DFT results

entrance-channel complex of the gas-phase RuO4 + Si(NH2)(OSiH3)3 → RuO3(OSi(OSiH3)3)(NH2) reaction, singlet; second reactant: a molecular model of an amino group on oxide; surface modeled: silicon oxynitride by r2SCAN-D4//ωB97X-D3(BJ) (remark: not checked against measurements) → ΔH(298 K) relative to separated reactants -20.9 kJ/mol
intermediate of the gas-phase ligand exchange Ru(EtCp)(dmpd) + Al(CH3)3 → Ru(EtCp)(CH3) + Al(dmpd)(CH3)2, singlet, with both the old and the new bonds; dmpd: 2,4-dimethylpentadienyl by PW6B95-D3(BJ)//ωB97X-D3(BJ) (remark: not checked against measurements) → ΔH(298 K) relative to separated reactants -9.3 kJ/mol
WO2Cl2···HCOOH precursor complex on the gas-phase protolysis pathway to WO2(HCOO)Cl + HCl, singlet state by r2SCAN-D4//ωB97X-D3(BJ) (remark: not checked against measurements) → ΔH(298 K) relative to separated reactants -64.7 kJ/mol
product complex of the gas-phase silylation Pt(acac)2 + SiH4 → Pt(SiH3)(acac) + Hacac, singlet; Hacac: acetylacetone (enol), acac: acetylacetonate by PBE0-D3(BJ)//ωB97X-D3(BJ) (remark: not checked against measurements) → ΔH(298 K) relative to separated reactants -21.3 kJ/mol